First-principles data

- tetragonal In2GaAl2As5 (I-4m2): PET-MAD-S 1.6 (machine-learned potential) lowest q = 0 optical phonon frequency ν_opt (minus sign if imaginary) 49.33 cm-1, directionally averaged lattice thermal conductivity κL at 300 K 17.76 W m-1 K-1, in-plane (⊥ c) lattice thermal conductivity at 300 K 21.35 W m-1 K-1, isotopically pure lattice thermal conductivity κ_pure at 300 K, averaged over x, y and z 17.81 W m-1 K-1
- ZrTiN2 (Pmmn): PET-OMAD-S (machine-learned potential) bulk modulus K 247 GPa
- ThCr2Si2-type SrCo2Si2, under biaxial strain of +0.5% in the (001) plane: r2SCAN volume per atom 16.6 Å3/atom
- orthorhombic BaPtGaSn2 (Fmm2): OFR2 density of states within about 0.4 eV of the Fermi energy 0.361 states/eV per atom